Relaxed structures from a DFT study of interstitial O near the interface of Si2N2O on Si(001)

They can include metastable forms and reference structures, such as a clean host or a free molecule. Learned potentials proposed many of the starting structures, and made any amorphous part.

A periodic cell (H16N100O51Si322, charge -1, net moment 1 μB), relaxed in HSE06:
489
Lattice="11.5491 11.5491 0 -11.5491 11.5491 0 -0.0578 0.2343 28.0609" pbc="T T T"
O -4.215 7.489 0.092
N -0.214 0.267 0.163
N -0.221 11.764 0.173
O -4.27 18.676 0.191
Si 5.996 8.172 0.329
N -8.046 14.861 0.384
N 3.508 14.864 0.373
Si -2.039 3.914 0.721
Si -5.004 11.495 0.676
Si 6.553 11.541 0.689
Si -2.058 15.461 0.736
Si -5.675 7.641 0.856
Si 1.329 7.73 0.905
Si -10.164 11.882 0.896
Si 1.383 11.867 0.895
Si 5.101 15.243 0.941
Si 1.35 19.299 0.902
Si -1.097 7.801 1.028
Si -1.846 11.65 0.984
Si 9.709 11.664 0.964
Si -6.452 15.226 0.955
Si -1.083 19.331 0.983
Si 2.078 4.013 1.142
Si 2.083 15.555 1.146
Si -9.661 9.795 2.034
Si 1.885 9.782 2.027
Si -1.935 5.859 2.104
Si -5.592 9.649 2.095
Si 5.95 9.686 2.101
Si -5.729 13.345 2.133
Si 5.833 13.385 2.142
Si -1.941 17.418 2.089
Si 5.575 17.267 2.183
Si -1.787 21.223 2.219
Si -2.014 2.064 2.254
Si 5.574 5.608 2.289
Si -1.8 9.682 2.266
Si -2.014 13.609 2.261
Si 1.678 2.081 2.419
Si 1.913 5.967 2.374
Si 1.679 13.62 2.417
Si 1.913 17.518 2.367
Si 3.885 9.746 3.369
Si -7.658 9.756 3.374
Si -3.919 5.811 3.453
Si 7.791 9.611 3.542
Si -7.742 13.461 3.498
Si 3.813 13.46 3.492
Si -3.907 17.363 3.453
Si -0.079 5.763 3.609
Si -3.773 9.621 3.574
Si 0.092 9.739 3.618
Si -3.915 13.539 3.603
Si 7.642 13.552 3.611
Si -0.087 17.312 3.598
Si 0.082 21.285 3.606
Si -0.185 2.036 3.747
Si 3.802 5.915 3.719
Si -0.182 13.583 3.749
Si 3.818 17.475 3.69
Si -3.877 3.944 4.914
Si -3.872 7.704 4.914
Si -0.02 7.758 4.918
Si -7.689 7.895 4.913
Si 3.858 7.895 4.918
Si -7.727 11.587 4.889
Si -3.854 11.581 4.918
Si 3.825 11.582 4.883
Si 7.7 11.572 4.899
Si -7.729 15.416 4.889
Si 3.831 15.426 4.87
Si -3.875 15.489 4.908
Si -3.871 19.255 4.905
Si -0.021 19.304 4.911
Si -0.034 11.616 5.016
Si 11.508 11.612 5.007
Si -0.075 3.937 5.059
Si -0.07 15.489 5.054
Si 5.758 11.604 6.247
Si -2.007 3.937 6.348
Si 1.918 3.881 6.289
Si -1.949 7.747 6.297
Si -5.787 7.801 6.299
Si 1.918 7.782 6.275
Si 5.766 7.803 6.296
Si -9.631 11.612 6.296
Si -5.797 11.609 6.258
Si -1.97 11.59 6.336
Si 1.926 11.615 6.297
Si 9.575 11.588 6.329
Si 1.929 15.44 6.273
Si -5.807 15.485 6.251
Si -2.004 15.478 6.344
Si 5.739 15.484 6.253
Si -1.95 19.295 6.291
Si 1.917 19.332 6.268
Si 1.935 5.823 7.615
Si 5.734 5.842 7.636
Si -5.792 13.557 7.611
Si 5.759 13.552 7.606
Si 1.936 17.374 7.611
Si 5.732 17.39 7.639
Si -1.962 5.842 7.695
Si -5.791 9.722 7.664
Si -1.975 9.672 7.686
Si 1.895 9.695 7.658
Si 5.76 9.722 7.662
Si 9.574 9.671 7.682
Si -9.636 13.532 7.661
Si -1.967 13.538 7.671
Si 1.922 13.541 7.651
Si 9.577 13.538 7.665
Si -1.964 17.388 7.688
Si 1.894 21.242 7.655
Si -0.027 1.994 9.001
Si -3.902 5.834 9.028
Si 0.009 5.801 8.986
Si 3.821 5.818 9.012
Si -7.724 9.714 9.018
Si -0.022 9.688 9.022
Si 3.827 9.714 9.017
Si -0.018 13.545 8.997
Si -7.706 13.569 8.994
Si -3.894 13.552 9.013
Si 3.846 13.569 8.991
Si 7.654 13.551 9.012
Si 0.007 17.348 8.98
Si -3.901 17.382 9.026
Si 3.819 17.367 9.013
Si -0.024 21.237 9.019
Si -3.894 9.719 9.053
Si 7.656 9.719 9.052
Si 0.005 7.721 10.325
Si 3.823 7.755 10.329
Si 0.003 19.269 10.32
Si 3.823 19.304 10.331
Si -0.022 0.088 10.366
Si -0.009 3.897 10.398
Si -3.905 7.764 10.36
Si 7.644 7.764 10.358
Si -0.018 11.64 10.364
Si -7.714 11.673 10.365
Si -3.891 11.665 10.408
Si 3.835 11.674 10.364
Si 7.658 11.665 10.406
Si -3.889 15.45 10.411
Si -0.007 15.446 10.396
Si 7.66 15.449 10.411
Si -7.735 15.453 10.414
Si 3.815 15.452 10.413
Si -1.936 7.728 11.637
Si -1.936 19.277 11.634
Si -5.83 7.728 11.706
Si 5.718 7.729 11.704
Si 1.918 7.76 11.693
Si -9.639 11.713 11.719
Si -1.936 11.653 11.726
Si 1.912 11.711 11.721
Si 9.611 11.653 11.728
Si 1.916 19.309 11.691
Si -1.939 3.893 11.763
Si 1.892 3.899 11.813
Si -5.823 11.676 11.771
Si 5.725 11.678 11.769
Si -5.818 15.431 11.787
Si -1.938 15.44 11.76
Si 1.893 15.446 11.812
Si 5.731 15.432 11.787
Si -9.643 9.743 12.95
Si -1.921 9.655 12.949
Si -1.924 21.203 12.946
Si -5.852 9.677 12.986
Si 1.907 9.743 12.953
Si 5.691 9.679 12.985
Si -1.974 5.861 13.06
Si 1.92 5.873 13.113
Si -5.807 17.368 13.107
Si -1.973 17.408 13.055
Si 1.921 17.42 13.11
Si 5.745 17.367 13.11
Si -1.895 1.982 13.177
Si -1.893 13.528 13.175
Si -5.832 13.56 13.25
Si 5.718 13.561 13.25
Si -9.662 13.545 13.259
Si 1.888 13.543 13.259
Si -3.879 9.544 14.203
Si 7.665 9.548 14.197
Si -7.776 9.698 14.334
Si 3.771 9.701 14.339
Si 0.003 9.829 14.28
Si 0.001 21.379 14.275
Si -0.055 5.998 14.39
Si -0.055 17.54 14.385
Si -3.876 5.78 14.464
Si 3.85 5.805 14.505
Si -3.819 13.489 14.519
Si 7.729 13.493 14.522
Si -3.877 17.33 14.456
Si 3.85 17.352 14.503
Si -0.033 2.044 14.688
Si -7.761 13.534 14.704
Si 3.789 13.532 14.703
Si -0.033 13.586 14.688
Si -3.889 11.368 15.59
Si 7.654 11.371 15.586
Si -3.947 7.753 15.729
Si 3.775 7.808 15.719
Si -0.016 8.005 15.671
Si -3.951 19.305 15.719
Si 3.777 19.355 15.715
Si -0.019 19.549 15.659
Si 0.002 4.197 15.848
Si 0.003 15.737 15.845
Si -3.739 3.895 15.899
Si -7.753 11.438 15.906
Si 3.796 11.44 15.913
Si -0.102 11.493 15.947
Si -3.738 15.443 15.887
Si -0.109 23.047 15.939
Si 3.808 4.005 16.078
Si 3.808 15.551 16.075
Si -1.993 8.228 16.907
Si -5.703 10.687 16.892
Si 5.846 10.69 16.896
Si -1.997 19.785 16.889
Si 1.858 7.872 17.091
Si -5.896 8.173 17.055
Si 5.656 8.177 17.052
Si 1.854 19.412 17.078
Si -2.18 11.123 17.161
Si 9.362 11.13 17.155
Si -5.653 15.214 17.221
Si 5.89 15.215 17.229
Si -1.821 4.432 17.309
Si 1.803 4.649 17.324
Si -9.72 11.102 17.259
Si 1.836 11.104 17.278
Si -1.824 15.981 17.295
Si 1.805 16.182 17.321
N 1.692 6.309 18.028
N 1.919 9.448 17.995
N -2.447 9.595 18.041
N 9.102 9.6 18.027
O -2.256 12.553 18.002
O 9.268 12.554 18.003
N 1.7 17.844 18.014
N 1.904 20.992 17.976
N -5.456 13.739 18.249
H -1.5 3.359 18.27
N 6.073 13.743 18.262
H -1.506 14.916 18.266
O -6.226 7.253 18.415
O 5.33 7.254 18.408
Si -1.778 18.142 18.434
O 1.499 3.497 18.471
Si -1.773 6.593 18.462
O 1.509 15.036 18.477
N -9.606 12.207 18.6
N 1.941 12.198 18.631
N -5.24 16.234 18.613
N 6.301 16.236 18.622
Si -5.387 12.044 18.722
Si 6.146 12.046 18.731
N -3.283 7.166 19.084
N -3.279 18.72 19.069
Si 1.735 2.207 19.413
Si 5.511 5.974 19.415
Si 1.735 13.754 19.435
Si 5.496 17.521 19.42
Si -3.245 8.859 19.472
Si 8.314 8.863 19.463
Si -2.695 13.006 19.484
Si 8.838 13.009 19.488
Si -4.902 14.806 19.496
Si 6.634 14.808 19.508
N -0.52 7.05 19.64
N -6.683 11.216 19.598
N 4.858 11.206 19.608
N -0.516 18.588 19.598
Si 1.125 6.56 19.686
Si 1.673 9.455 19.704
Si -8.225 11.894 19.705
Si 3.319 11.885 19.74
Si 1.126 18.097 19.666
Si 1.674 20.995 19.684
H -3.647 6.685 19.901
O -4.729 9.395 19.923
O 6.835 9.401 19.936
N -4.048 12.029 19.87
N 7.478 12.043 19.88
H -3.642 18.24 19.887
N 4.118 5.135 19.992
O 0.092 9.656 20.029
N -8.172 13.603 19.954
N 3.373 13.595 19.987
N -3.301 14.563 19.956
N 8.237 14.569 19.963
N 4.106 16.678 19.999
O 0.106 21.184 20.057
N 2.118 7.91 20.349
N 2.13 19.447 20.32
O -1.422 12.72 20.441
O 10.121 12.725 20.431
N -9.01 10.625 20.601
N 2.537 10.618 20.645
Si -0.696 8.407 20.715
Si -7.424 14.966 20.652
Si 4.115 14.963 20.676
Si -0.689 19.916 20.706
N 1.352 5.308 20.772
O -5.287 6.48 20.82
Si -6.029 10.02 20.751
Si 5.525 10.011 20.762
O -5.836 14.661 20.829
O 5.708 14.673 20.847
N 1.341 16.86 20.773
O -5.26 18.026 20.803
N 0.809 2.49 20.919
N -2.314 8.802 20.932
N 0.805 14.046 20.938
N -2.294 20.358 20.909
Si 3.008 5.475 21.24
Si 2.994 17.026 21.24
N -6.818 8.601 21.434
N 4.752 8.581 21.434
Si -0.703 2.069 21.578
Si -4.052 11.89 21.587
Si 7.472 11.902 21.599
Si -0.705 13.618 21.591
Si -3.116 3.263 21.68
Si -3.117 14.814 21.674
O -1.505 3.494 21.77
Si 1.351 3.893 21.777
Si 3.1 8.13 21.819
O -1.508 15.042 21.779
Si 1.33 15.458 21.8
Si 3.079 19.685 21.799
N 3.066 3.878 21.866
N 3.05 15.437 21.882
N -5.519 11.146 21.987
N 6.012 11.142 22.004
H -3.848 4.443 22.12
Si 5.939 7.435 22.104
Si -5.645 7.453 22.102
H -3.863 15.984 22.107
O -0.019 19.585 22.148
O -0.03 8.196 22.182
Si -9.121 10.785 22.276
Si 2.432 10.76 22.327
N -2.838 10.98 22.337
N 8.698 10.994 22.313
N 3.06 6.579 22.513
Si -2.864 9.297 22.475
Si 8.717 9.311 22.451
N -3.505 13.318 22.479
N 8.037 13.326 22.493
N 3.067 18.138 22.508
N 7.222 8.445 22.736
N -4.382 8.481 22.729
O -7.925 11.722 22.729
O -10.452 11.459 22.831
O 3.607 11.716 22.791
O 1.08 11.415 22.863
N 2.622 9.238 23.023
N -8.98 9.261 22.974
N -0.79 1.423 23.195
Si -6.41 11.882 23.227
N -0.798 12.967 23.207
Si 5.135 11.863 23.265
N 0.796 4.249 23.412
N 5.393 6.347 23.424
Si -2.41 12.268 23.405
Si 9.146 12.259 23.395
N -6.377 13.591 23.391
N 5.14 13.582 23.392
H -5.5 14.089 23.433
N 0.769 15.837 23.433
N -6.168 6.391 23.464
H 6.018 14.077 23.466
H -4.768 8.827 23.607
Si -0.455 8.079 23.742
H 6.915 8.657 23.685
Si -0.445 19.591 23.717
N -1.696 20.762 23.795
Si 0.831 1.122 23.873
O -3.609 6.07 23.866
N -1.024 6.502 23.937
N -1.823 9.128 23.909
Si 0.806 12.637 23.894
N -9.34 13.713 23.939
O -3.599 17.542 23.854
Si 3.79 5.981 23.985
N 2.158 13.713 23.957
Si 3.773 17.529 23.988
N -1.074 18.072 24.047
Si -7.679 14.171 24.301
Si 3.831 14.164 24.293
N 3.496 4.33 24.438
Si -0.252 5.085 24.389
N 3.468 15.879 24.441
Si -0.288 16.652 24.436
Si -5.025 5.984 24.618
Si -5.016 17.516 24.61
Si 2.161 20.895 24.633
Si 1.888 3.716 24.678
Si 2.222 9.332 24.69
Si 1.853 15.274 24.695
Si -2.347 5.953 24.824
N 0.864 8.219 24.841
N -6.136 11.36 24.821
N 0.886 19.721 24.817
H -9.864 10.665 24.936
H 1.821 10.685 24.95
N 5.446 11.369 24.859
N 8.576 11.545 24.904
N -3.019 11.579 24.904
Si -2.41 17.505 24.929
N -1.694 4.362 25.009
H -6.361 10.425 25.13
N -1.7 15.904 25.063
Si 9.366 10.036 25.234
H 5.503 10.418 25.201
Si -2.344 10.043 25.276
O -5.024 16.028 25.269
O 6.55 16.049 25.258
N 3.182 6.792 25.391
O 0.563 12.241 25.449
O -10.933 12.362 25.448
N 3.218 18.347 25.405
O 6.364 7.174 25.661
O -8.132 9.313 25.733
N 0.698 5.476 25.811
Si 1.484 6.963 25.84
O -5.118 7.142 25.764
N 0.72 17.025 25.846
O 3.411 9.264 25.86
Si 1.518 18.507 25.859
N -7.421 13.628 25.967
N 4.114 13.639 25.953
O 8.528 8.997 26.068
O -3.47 9.203 26.106
Si -6.122 12.537 26.068
Si 5.425 12.564 26.081
N -4.678 13.509 26.14
N 6.892 13.519 26.116
O -2.643 6.698 26.238
O -0.981 22.094 26.209
N 1.657 3.238 26.344
O -1.143 10.485 26.286
Si 8.277 12.522 26.349
N -1.745 13.281 26.335
N 9.804 13.307 26.314
O -2.871 18.143 26.312
Si -1.788 3.449 26.444
Si -3.286 12.538 26.375
N 1.628 14.763 26.354
Si -0.571 12.017 26.546
Si 11.024 12.085 26.527
Si -1.789 14.975 26.476
Si -3.855 7.722 26.599
Si 7.513 7.858 26.648
Si -4.669 15.178 26.621
Si 6.891 15.173 26.607
Si 3.53 19.51 26.645
Si 3.498 7.869 26.714
O 6.389 9.199 27.062
Si 0.811 4.414 27.246
Si -8.597 13.977 27.153
Si 2.943 13.968 27.15
Si 0.799 15.946 27.267
N -3.168 3.896 27.376
N 1.894 7.599 27.383
N -3.178 15.379 27.41
N 1.973 19.206 27.383
O -6.096 11.68 27.465
O 5.406 11.829 27.534
O -5.76 15.737 27.627
O 5.797 15.747 27.605
H -1.536 19.626 27.628
N -0.755 4.008 27.685
O -6.858 8.043 27.731
H -1.567 8.169 27.68
N -0.761 15.537 27.72
O -9.133 12.559 27.802
O 2.407 12.552 27.799
O 4.481 7.738 27.976
N -3.405 11.841 28.011
N 8.151 11.87 28

A periodic cell (H16N100O51Si322, charge -2), relaxed in HSE06:
489
Lattice="11.5491 11.5491 0 -11.5491 11.5491 0 -0.0578 0.2343 28.0609" pbc="T T T"
N -0.205 0.214 0.131
O -4.223 7.474 0.1
N -0.222 11.776 0.192
O -4.211 18.676 0.194
N 3.495 14.832 0.387
N -8.05 14.858 0.399
Si -2.04 3.875 0.716
Si -5.009 11.492 0.69
Si -2.046 15.46 0.763
Si 5.899 7.492 0.91
Si -5.688 7.595 0.874
Si 1.354 7.746 0.915
Si 9.686 11.57 0.868
Si -10.167 11.872 0.877
Si 1.387 11.869 0.919
Si 1.348 19.28 0.912
Si -1.083 7.785 1.029
Si -1.849 11.651 0.997
Si -6.462 15.204 1.007
Si -1.084 19.305 1.016
Si 5.094 15.044 1.056
Si 2.07 4.009 1.152
Si 2.089 15.541 1.159
Si 5.972 9.602 2.045
Si -9.661 9.788 2.029
Si 1.889 9.792 2.049
Si -1.937 5.836 2.096
Si -5.596 9.626 2.09
Si -1.944 17.4 2.128
Si 5.587 13.119 2.226
Si -5.755 13.317 2.163
Si 9.421 13.533 2.187
Si 5.576 17.188 2.17
Si -1.801 21.201 2.232
Si 5.565 5.641 2.28
Si -1.801 9.67 2.263
Si -2.031 13.603 2.282
Si 1.634 2.07 2.411
Si 1.914 5.966 2.382
Si 1.92 17.506 2.379
Si 1.661 13.627 2.45
Si 3.915 9.786 3.344
Si -3.929 5.789 3.449
Si -7.661 9.753 3.375
Si 7.766 9.616 3.545
Si -7.783 13.454 3.508
Si 7.496 13.513 3.542
Si -3.918 17.334 3.496
Si -0.087 5.758 3.606
Si -3.777 9.606 3.572
Si 0.085 9.738 3.626
Si -3.935 13.526 3.621
Si 3.745 13.55 3.604
Si -0.08 17.306 3.616
Si 0.079 21.284 3.602
Si -0.271 2.007 3.692
Si 3.797 5.917 3.738
Si 3.831 17.471 3.695
Si -0.204 13.582 3.767
Si 3.798 3.866 4.896
Si -3.878 7.686 4.908
Si -0.029 7.753 4.921
Si -7.694 7.892 4.911
Si 3.853 7.922 4.906
Si -7.745 11.58 4.895
Si -3.862 11.564 4.924
Si 3.794 11.606 4.894
Si 7.682 11.585 4.887
Si 7.653 15.444 4.877
Si -3.886 15.468 4.936
Si -3.88 19.259 4.911
Si -0.028 19.305 4.916
Si -0.11 3.907 5.028
Si -0.045 11.612 5.029
Si 11.486 11.614 4.997
Si 3.771 15.475 4.952
Si -0.084 15.488 5.077
Si 5.741 11.603 6.242
Si -2.035 3.926 6.328
Si 1.886 3.868 6.272
Si -1.96 7.74 6.298
Si -5.791 7.795 6.297
Si 1.914 7.786 6.271
Si 5.753 7.805 6.296
Si -9.654 11.611 6.292
Si -5.81 11.602 6.259
Si -1.981 11.582 6.345
Si 1.912 11.6 6.318
Si 9.553 11.586 6.322
Si -5.828 15.476 6.262
Si 1.888 15.469 6.335
Si 5.733 15.483 6.252
Si -1.96 19.297 6.296
Si 1.91 19.332 6.272
Si -2.016 15.473 6.363
Si 1.916 5.816 7.6
Si 5.718 5.842 7.635
Si -5.803 13.549 7.617
Si 5.749 13.55 7.604
Si 1.904 17.397 7.65
Si 5.728 17.385 7.639
Si 1.899 1.981 7.658
Si -1.975 5.829 7.686
Si -5.801 9.715 7.665
Si -1.986 9.663 7.692
Si 1.875 9.686 7.673
Si 5.747 9.726 7.661
Si 9.563 9.674 7.683
Si -1.975 13.53 7.681
Si 1.908 13.537 7.665
Si 9.567 13.535 7.658
Si -1.978 17.392 7.697
Si 1.879 21.243 7.656
Si -0.04 1.994 8.998
Si -3.909 5.833 9.029
Si -0.004 5.798 8.98
Si 3.802 5.812 9.004
Si -7.736 9.713 9.017
Si -0.038 9.68 9.033
Si 3.817 9.711 9.019
Si -3.905 13.549 9.019
Si -0.028 13.54 9.01
Si -7.719 13.565 8.994
Si 3.839 13.567 8.994
Si 7.645 13.55 9.009
Si -3.917 17.384 9.028
Si -0.018 17.362 9.007
Si 3.813 17.369 9.016
Si -0.037 21.238 9.022
Si -3.905 9.716 9.057
Si 7.644 9.719 9.051
Si -0.008 7.713 10.329
Si 3.81 7.75 10.325
Si -0.014 19.281 10.337
Si 3.818 19.305 10.333
Si -0.016 3.897 10.396
Si -3.912 7.762 10.363
Si 7.632 7.766 10.359
Si -0.029 11.634 10.373
Si 11.519 11.64 10.367
Si -7.723 11.671 10.366
Si -3.899 11.662 10.412
Si 3.827 11.672 10.365
Si 7.652 11.666 10.406
Si -0.018 15.446 10.403
Si 7.653 15.448 10.409
Si -7.745 15.451 10.412
Si -3.899 15.45 10.412
Si 3.808 15.452 10.414
Si -1.945 7.727 11.642
Si -1.951 19.283 11.643
Si -5.836 7.729 11.71
Si 5.706 7.726 11.7
Si 1.908 7.756 11.693
Si -9.645 11.714 11.721
Si -1.946 11.65 11.732
Si 1.905 11.708 11.723
Si 9.604 11.655 11.729
Si 1.91 19.311 11.693
Si -1.946 3.894 11.762
Si 1.884 3.899 11.813
Si -5.832 11.675 11.773
Si 5.719 11.678 11.767
Si -5.828 15.43 11.787
Si -1.949 15.44 11.764
Si 1.887 15.446 11.813
Si 5.726 15.433 11.787
Si -9.644 9.745 12.951
Si -5.855 9.678 12.992
Si -1.928 9.653 12.954
Si 1.899 9.739 12.954
Si 5.683 9.678 12.979
Si -1.93 21.208 12.951
Si -1.98 5.86 13.062
Si 1.915 5.872 13.115
Si -5.813 17.368 13.106
Si -1.98 17.409 13.058
Si 1.917 17.422 13.109
Si 5.741 17.367 13.111
Si -1.898 1.984 13.177
Si -1.901 13.528 13.178
Si 5.714 13.562 13.247
Si -9.665 13.547 13.261
Si 1.883 13.542 13.258
Si -5.838 13.559 13.251
Si -3.884 9.545 14.212
Si 7.656 9.549 14.193
Si -7.778 9.701 14.339
Si 3.766 9.699 14.337
Si -0.003 9.828 14.282
Si 0.002 21.378 14.275
Si -0.06 5.998 14.39
Si -0.058 17.54 14.384
Si -3.88 5.783 14.467
Si 3.847 5.806 14.506
Si -3.826 13.488 14.521
Si 7.725 13.497 14.52
Si -3.884 17.331 14.456
Si 3.846 17.355 14.502
Si -0.035 2.045 14.689
Si -7.765 13.536 14.708
Si 3.786 13.532 14.699
Si -0.037 13.585 14.687
Si -3.891 11.37 15.598
Si 7.651 11.373 15.577
Si -3.948 7.753 15.738
Si 3.775 7.809 15.72
Si 7.596 7.758 15.714
Si -0.021 8.004 15.672
Si 3.78 19.357 15.718
Si -0.013 19.548 15.657
Si 0.005 15.735 15.841
Si -3.738 3.899 15.9
Si 0.003 4.199 15.85
Si -7.753 11.441 15.912
Si 3.792 11.441 15.906
Si -0.106 11.494 15.948
Si -3.742 15.443 15.885
Si -0.104 23.046 15.937
Si 3.811 4.009 16.082
Si 3.806 15.551 16.068
Si -1.993 8.229 16.917
Si -5.704 10.691 16.901
Si 5.843 10.694 16.885
Si -1.993 19.784 16.875
Si 1.856 7.876 17.088
Si -5.896 8.177 17.064
Si 5.658 8.181 17.051
Si 9.365 11.131 17.138
Si 1.86 19.412 17.079
Si -2.18 11.124 17.169
Si -5.648 15.218 17.229
Si 5.887 15.228 17.221
Si -1.817 4.437 17.313
Si 1.807 4.656 17.323
Si -9.717 11.103 17.267
Si 1.834 11.109 17.273
Si -1.824 15.977 17.286
Si 1.808 16.18 17.316
N 1.692 6.314 18.029
N 1.913 9.452 17.989
N 9.111 9.6 18.012
O -2.253 12.555 18.012
O 9.278 12.565 17.972
N 1.714 17.839 18.01
N 1.91 20.992 17.981
N -2.446 9.597 18.052
N 6.069 13.754 18.247
H -1.485 3.363 18.27
N -5.448 13.743 18.26
H -1.511 14.916 18.263
O -6.227 7.262 18.428
O 5.341 7.261 18.412
Si -1.773 18.137 18.415
O 1.513 3.502 18.471
Si -1.768 6.596 18.475
O 1.506 15.039 18.477
N -9.598 12.21 18.608
N 1.944 12.206 18.621
N -5.225 16.24 18.618
N 6.295 16.245 18.618
Si -5.381 12.047 18.733
Si 6.148 12.057 18.709
N -3.277 7.167 19.099
N -3.276 18.713 19.053
Si 1.751 2.216 19.416
Si 5.525 5.982 19.42
Si 8.325 8.858 19.443
Si 1.736 13.757 19.434
Si 5.495 17.525 19.428
Si -3.238 8.86 19.487
Si -2.689 13.008 19.495
Si 8.849 13.028 19.455
Si -4.889 14.813 19.502
Si 6.633 14.814 19.496
N -6.674 11.216 19.611
N 4.862 11.212 19.588
N -0.503 18.576 19.574
Si 1.132 6.569 19.689
N -0.515 7.054 19.652
Si 1.671 9.461 19.698
Si -8.216 11.894 19.712
Si 3.323 11.891 19.73
Si 1.139 18.086 19.662
Si 1.688 20.986 19.691
N 7.491 12.058 19.843
H -3.644 6.687 19.913
O -4.721 9.394 19.944
O 6.851 9.412 19.915
N -4.042 12.031 19.88
N 8.241 14.584 19.939
H -3.625 18.239 19.88
N 4.128 5.139 19.981
O 0.093 9.658 20.033
N -8.157 13.605 19.958
N 3.376 13.6 19.98
N -3.292 14.566 19.968
N 4.109 16.678 20.008
O 0.121 21.17 20.07
N 2.126 7.919 20.346
N 2.149 19.437 20.32
O 10.143 12.757 20.389
O -1.417 12.716 20.45
N -8.997 10.62 20.606
N 2.535 10.626 20.629
Si -0.69 8.411 20.731
Si 5.54 10.023 20.74
Si -7.413 14.973 20.65
Si 4.119 14.962 20.681
Si -0.677 19.89 20.692
N 1.365 5.322 20.776
O -5.284 6.477 20.83
Si -6.023 10.017 20.767
O -5.824 14.674 20.835
O 5.713 14.67 20.838
N 1.345 16.855 20.778
O -5.26 18.033 20.818
N 0.831 2.51 20.92
N -2.308 8.806 20.947
N 0.81 14.042 20.939
N -2.281 20.333 20.883
Si 3.024 5.487 21.232
Si 2.996 17.022 21.249
N 4.768 8.6 21.419
N -6.806 8.596 21.454
Si -0.689 2.091 21.551
Si -4.043 11.889 21.598
Si 7.495 11.909 21.558
Si -0.697 13.613 21.6
Si -3.104 3.272 21.656
O -1.494 3.514 21.744
Si -3.108 14.815 21.687
Si 1.367 3.913 21.787
Si 3.12 8.145 21.808
O -1.498 15.038 21.787
Si 1.333 15.451 21.808
Si 3.088 19.676 21.809
N 3.081 3.893 21.861
N 3.053 15.432 21.888
N -5.508 11.141 22
N 6.031 11.167 21.966
H -3.844 4.444 22.103
Si -5.636 7.439 22.123
Si 5.952 7.461 22.113
H -3.846 15.988 22.133
O -0.007 19.519 22.124
O -0.023 8.21 22.199
N 8.735 10.998 22.238
Si -9.107 10.778 22.282
Si 2.44 10.775 22.312
Si 8.741 9.317 22.414
N -2.833 10.979 22.35
N 3.097 6.593 22.499
Si -2.857 9.296 22.494
N -3.499 13.319 22.487
N 8.063 13.326 22.456
N 3.075 18.131 22.518
N 7.237 8.479 22.718
O -7.91 11.706 22.747
O 3.618 11.754 22.719
N -4.359 8.448 22.758
O -10.433 11.467 22.827
O 1.091 11.416 22.871
N -8.984 9.252 22.977
N 2.646 9.256 23.012
N -0.766 1.436 23.16
Si -6.395 11.88 23.24
Si 5.142 11.902 23.21
N -0.792 12.963 23.216
Si 9.183 12.251 23.333
N 0.82 4.29 23.426
Si -2.405 12.268 23.419
N -6.36 13.592 23.386
N 5.136 13.615 23.382
H -5.478 14.083 23.412
N 0.761 15.818 23.435
N -6.161 6.372 23.48
N 5.411 6.423 23.473
H 6.012 14.108 23.483
H -4.705 8.724 23.676
H 6.944 8.699 23.67
Si -0.43 19.565 23.694
N -1.654 20.762 23.732
Si -0.446 8.098 23.763
Si 0.854 1.143 23.852
O -3.62 5.994 23.9
N -1.816 9.144 23.93
Si 0.812 12.634 23.909
N -9.315 13.735 23.912
O -3.604 17.607 23.899
Si 3.81 6.002 23.985
N -1.026 6.523 23.954
N 2.16 13.71 23.977
Si 3.777 17.517 24
N -1.076 18.066 24.068
Si -7.653 14.188 24.294
Si 3.831 14.158 24.321
N 3.526 4.345 24.422
Si -0.227 5.12 24.417
Si -0.302 16.634 24.435
N 3.462 15.873 24.459
Si 2.153 20.883 24.639
Si 1.919 3.725 24.662
Si -5.037 5.961 24.658
Si 2.256 9.348 24.682
Si 1.844 15.279 24.722
Si -5.005 17.642 24.687
Si -2.341 5.944 24.841
N 0.888 8.245 24.848
N -6.119 11.38 24.838
N 5.454 11.378 24.785
N 8.629 11.522 24.823
N 0.893 19.693 24.805
H -9.891 10.648 24.933
N -3.019 11.592 24.92
N -1.658 4.365 25.013
H 1.877 10.706 24.952
Si -2.413 17.526 24.971
H 5.429 10.415 25.091
N -1.718 15.91 25.08
Si 9.438 10.028 25.179
H -6.323 10.444 25.157
Si -2.346 10.056 25.298
N 3.192 6.799 25.39
O -10.89 12.418 25.433
O 6.473 16.056 25.356
O -5.04 16.157 25.363
N 3.224 18.34 25.412
O 0.556 12.221 25.456
O 6.383 7.358 25.689
O -8.146 9.308 25.746
O -5.113 7.164 25.757
O 3.473 9.27 25.823
N 0.749 16.981 25.826
N 0.678 5.536 25.858
Si 1.506 6.996 25.866
Si 1.523 18.482 25.856
O 8.655 8.955 26.026
N 4.137 13.608 25.973
N -7.415 13.651 25.963
O -3.47 9.208 26.123
Si 5.464 12.537 26.051
Si -6.109 12.571 26.074
N 6.941 13.486 26.062
N -4.669 13.556 26.133
O -0.875 22.09 26.096
O -2.646 6.7 26.245
N 1.679 3.283 26.329
O -1.152 10.494 26.314
Si 8.328 12.483 26.254
N -1.739 13.293 26.347
N 9.833 13.295 26.283
Si -1.766 3.435 26.434
Si -3.287 12.565 26.386
N 1.634 14.731 26.372
O -2.897 18.141 26.354
Si 11.063 12.078 26.494
Si -1.791 14.985 26.497
Si -3.855 7.724 26.613
Si -0.57 12.025 26.567
Si 6.898 15.112 26.643
Si 3.556 7.886 26.696
Si 7.549 7.955 26.715
Si -4.666 15.222 26.656
Si 3.521 19.501 26.657
O 6.634 9.401 27.134
Si 2.955 13.94 27.173
Si -8.594 13.996 27.151
N -3.146 3.887 27.35
Si 0.812 4.431 27.252
Si 0.813 15.925 27.281
N 1.954 7.648 27.394
O 5.524 11.704 27.437
N -3.171 15.386 27.44
N 1.959 19.186 27.383
O -6.092 11.716 27.47
N -0.739 3.969 27.692
O -6.866 8.028 27.741
H -1.551 8.163 27.68
N -0.755 15.548 27.733
O 5.84 15.526 27.737
O -5.751 15.73 27.691
H -1.536 19.602 27.66
N 8.267 11.588 27.769
O 2.406 12.52 27.807
O -9.143 12.574 27.783
O 4.608 7.738 27.868
Si 6.701 10.735 28.037
N -3.413 11.861 28.018
